Calculated properties

1. Sr2TiSnO6 in Fm-3m: PBE0 computed E_g^dir 5.458 eV
2. BaSrRu2O6 in Amm2: MACE-MPA-0 (machine-learned potential) bulk modulus B_0 144 GPa
3. ordered Mg0.875Zn0.125O in Cmmm, -2.25% uniaxial strain along [100], other dimensions held: DFT (PBE) reciprocal of the direction-averaged inverse hole effective mass 1.797 m₀
4. Nb3MoS8 in Pmm2, +1% uniaxial strain along [001]: vdW-DF-C09 strain energy 0.937 meV atom⁻¹, σ_uniaxial (tensile > 0) 1.723 GPa
5. Cd2ZnSeTe2 in Imm2, +1% biaxial strain in the (100) plane: r2SCAN meta-GGA volume 31.1 Å³/atom
6. BeLa2Sb2Te in P-6m2, at 1.5 GPa: DFT (PBE) effective mass of electrons 0.53 m₀
7. hcp Sr in P63/mmc: DFT (PBE) near-Fermi-level density of states (DOS, window half-width ≈ 0.2 eV) 1.384 states/eV per atom, Fermi velocity averaged over the Fermi surface 2.653 10⁵ m/s, direction-averaged ω_p 2.479 eV, in-plane Drude plasma frequency 2.234 eV, Drude plasma energy ħω_p along the c axis 2.909 eV, (ρλ)_avg over directions 29.00 10⁻¹⁶ Ω m²
8. GeSe, atomically thin sheet, -1.5% biaxial strain in its plane: RPBE (remark: doubtful: it relaxed to a cell whose proportions differ from the given one's by over 8%) ionization potential 4.72 eV
9. YSc3O6 in R3, +2.4% uniaxial strain along [0001], other dimensions held: DFT (PBEsol) mean nearest-neighbour distance 2.107 Å, d_min(Y–first shell) 2.186 Å, distance from Y to its farthest first-shell neighbor 2.407 Å
10. ordered InTe0.5S0.5 in Ima2: PET-MAD-S 1.6 (machine-learned potential) frequency of the lowest Γ-point optical mode (negative values denote imaginary frequencies) -34.99 cm-1
11. GaSc4Al2N7 in I4mm, +2.25% biaxial strain in the (110) plane: LAK effective mass of electrons 0.33 m₀
12. ordered Ba0.5Ca0.5Si2 in P2/m: DFT (PBEsol) volume 23.0 Å³/atom